Calculated properties

La2ScZrN4 [P2/m]
functional: r2SCAN, harmonic
minimum optical phonon frequency at q = 0 (r2SCAN, imaginary given as negative): 86 1/cm
highest q = 0 phonon frequency from the analytic part of the r2SCAN dynamical matrix: 561 1/cm
lowest cell-doubling phonon frequency (r2SCAN, negative if imaginary): 74 1/cm
wavenumber of the largest imaginary mode at the r²SCAN level (written as negative, 0 if absent): 0 1/cm
r²SCAN maximum phonon frequency ω_max: 561 1/cm
⟨ωph⟩ (r2SCAN): 280 1/cm

PdAg2Se [Cmcm]
functional: r2SCAN, harmonic
minimum optical phonon frequency at q = 0 (r2SCAN, imaginary given as negative): -31 1/cm
highest q = 0 phonon frequency from the analytic part of the r2SCAN dynamical matrix: 241 1/cm
lowest cell-doubling phonon frequency (r2SCAN, negative if imaginary): -30 1/cm
wavenumber of the largest imaginary mode at the r²SCAN level (written as negative, 0 if absent): -31 1/cm
r²SCAN maximum phonon frequency ω_max: 242 1/cm

Al23LuB48 [No. 166], element: Lu
functional: r2SCAN, harmonic
minimum optical phonon frequency at q = 0 (r2SCAN, imaginary given as negative): 123 1/cm
highest q = 0 phonon frequency from the analytic part of the r2SCAN dynamical matrix: 1009 1/cm
lowest cell-doubling phonon frequency (r2SCAN, negative if imaginary): 81 1/cm
wavenumber of the largest imaginary mode at the r²SCAN level (written as negative, 0 if absent): 0 1/cm
r²SCAN maximum phonon frequency ω_max: 1009 1/cm
⟨ωph⟩ (r2SCAN): 503 1/cm

PaCsO3 [No. 221]
functional: r2SCAN, harmonic
minimum optical phonon frequency at q = 0 (r2SCAN, imaginary given as negative): 111 1/cm
highest q = 0 phonon frequency from the analytic part of the r2SCAN dynamical matrix: 326 1/cm
lowest cell-doubling phonon frequency (r2SCAN, negative if imaginary): 78 1/cm
wavenumber of the largest imaginary mode at the r²SCAN level (written as negative, 0 if absent): 0 1/cm
r²SCAN maximum phonon frequency ω_max: 753 1/cm
⟨ωph⟩ (r2SCAN): 232 1/cm

Al3ThLa12N6 [No. 123]
functional: r2SCAN, harmonic
minimum optical phonon frequency at q = 0 (r2SCAN, imaginary given as negative): 37 1/cm
highest q = 0 phonon frequency from the analytic part of the r2SCAN dynamical matrix: 376 1/cm
lowest cell-doubling phonon frequency (r2SCAN, negative if imaginary): 20 1/cm
wavenumber of the largest imaginary mode at the r²SCAN level (written as negative, 0 if absent): 0 1/cm
r²SCAN maximum phonon frequency ω_max: 410 1/cm
⟨ωph⟩ (r2SCAN): 159 1/cm

alpha-Gd
functional: r2SCAN, harmonic
minimum optical phonon frequency at q = 0 (r2SCAN, imaginary given as negative): 65 1/cm
highest q = 0 phonon frequency from the analytic part of the r2SCAN dynamical matrix: 85 1/cm
lowest cell-doubling phonon frequency (r2SCAN, negative if imaginary): 43 1/cm
wavenumber of the largest imaginary mode at the r²SCAN level (written as negative, 0 if absent): 0 1/cm
r²SCAN maximum phonon frequency ω_max: 114 1/cm
⟨ωph⟩ (r2SCAN): 79 1/cm

Al2Ru2Ca2B [No. 139]
functional: r2SCAN+rVV10, harmonic
minimum optical phonon frequency at q = 0 (r2SCAN, imaginary given as negative): 128 1/cm
highest q = 0 phonon frequency from the analytic part of the r2SCAN dynamical matrix: 557 1/cm
lowest cell-doubling phonon frequency (r2SCAN, negative if imaginary): 46 1/cm
wavenumber of the largest imaginary mode at the r²SCAN level (written as negative, 0 if absent): 0 1/cm
r²SCAN maximum phonon frequency ω_max: 701 1/cm
⟨ωph⟩ (r2SCAN): 252 1/cm

TlInCl2 [Fm-3m]
functional: r2SCAN+rVV10, harmonic
minimum optical phonon frequency at q = 0 (r2SCAN, imaginary given as negative): 25 1/cm
highest q = 0 phonon frequency from the analytic part of the r2SCAN dynamical matrix: 140 1/cm
lowest cell-doubling phonon frequency (r2SCAN, negative if imaginary): -21 1/cm
wavenumber of the largest imaginary mode at the r²SCAN level (written as negative, 0 if absent): -21 1/cm
r²SCAN maximum phonon frequency ω_max: 173 1/cm

Ba4Sb2Te [No. 122]
functional: r2SCAN+rVV10, harmonic
minimum optical phonon frequency at q = 0 (r2SCAN, imaginary given as negative): 48 1/cm
highest q = 0 phonon frequency from the analytic part of the r2SCAN dynamical matrix: 116 1/cm
lowest cell-doubling phonon frequency (r2SCAN, negative if imaginary): 34 1/cm
wavenumber of the largest imaginary mode at the r²SCAN level (written as negative, 0 if absent): 0 1/cm
r²SCAN maximum phonon frequency ω_max: 143 1/cm
⟨ωph⟩ (r2SCAN): 80 1/cm

LaCsTe2 [No. 12]
functional: r2SCAN+rVV10, harmonic
minimum optical phonon frequency at q = 0 (r2SCAN, imaginary given as negative): 21 1/cm
highest q = 0 phonon frequency from the analytic part of the r2SCAN dynamical matrix: 148 1/cm
lowest cell-doubling phonon frequency (r2SCAN, negative if imaginary): 12 1/cm
wavenumber of the largest imaginary mode at the r²SCAN level (written as negative, 0 if absent): 0 1/cm
r²SCAN maximum phonon frequency ω_max: 163 1/cm
⟨ωph⟩ (r2SCAN): 81 1/cm

Sr3PbSe4 [Pm-3m]
functional: r2SCAN+rVV10, harmonic
minimum optical phonon frequency at q = 0 (r2SCAN, imaginary given as negative): 25 1/cm
highest q = 0 phonon frequency from the analytic part of the r2SCAN dynamical matrix: 157 1/cm
lowest cell-doubling phonon frequency (r2SCAN, negative if imaginary): 26 1/cm
wavenumber of the largest imaginary mode at the r²SCAN level (written as negative, 0 if absent): 0 1/cm
r²SCAN maximum phonon frequency ω_max: 192 1/cm
⟨ωph⟩ (r2SCAN): 110 1/cm

AlB3C3 [No. 167]
functional: r2SCAN, harmonic
minimum optical phonon frequency at q = 0 (r2SCAN, imaginary given as negative): 122 1/cm
highest q = 0 phonon frequency from the analytic part of the r2SCAN dynamical matrix: 1227 1/cm
lowest cell-doubling phonon frequency (r2SCAN, negative if imaginary): 89 1/cm
wavenumber of the largest imaginary mode at the r²SCAN level (written as negative, 0 if absent): 0 1/cm
r²SCAN maximum phonon frequency ω_max: 1327 1/cm
⟨ωph⟩ (r2SCAN): 699 1/cm

Hf2CsTe3Se [No. 11]
functional: r2SCAN+rVV10, harmonic
minimum optical phonon frequency at q = 0 (r2SCAN, imaginary given as negative): -15 1/cm
highest q = 0 phonon frequency from the analytic part of the r2SCAN dynamical matrix: 203 1/cm
lowest cell-doubling phonon frequency (r2SCAN, negative if imaginary): -14 1/cm
r²SCAN maximum phonon frequency ω_max: 208 1/cm

Hf9Bi6Te16 [No. 2], element: Bi
functional: r2SCAN+rVV10, harmonic
minimum optical phonon frequency at q = 0 (r2SCAN, imaginary given as negative): 6 1/cm
highest q = 0 phonon frequency from the analytic part of the r2SCAN dynamical matrix: 196 1/cm
lowest cell-doubling phonon frequency (r2SCAN, negative if imaginary): 3 1/cm
wavenumber of the largest imaginary mode at the r²SCAN level (written as negative, 0 if absent): 0 1/cm
r²SCAN maximum phonon frequency ω_max: 197 1/cm
⟨ωph⟩ (r2SCAN): 104 1/cm

Bi2LaO4I [No. 123]
functional: r2SCAN, harmonic
minimum optical phonon frequency at q = 0 (r2SCAN, imaginary given as negative): 48 1/cm
highest q = 0 phonon frequency from the analytic part of the r2SCAN dynamical matrix: 502 1/cm
lowest cell-doubling phonon frequency (r2SCAN, negative if imaginary): 20 1/cm
wavenumber of the largest imaginary mode at the r²SCAN level (written as negative, 0 if absent): 0 1/cm
r²SCAN maximum phonon frequency ω_max: 523 1/cm
⟨ωph⟩ (r2SCAN): 229 1/cm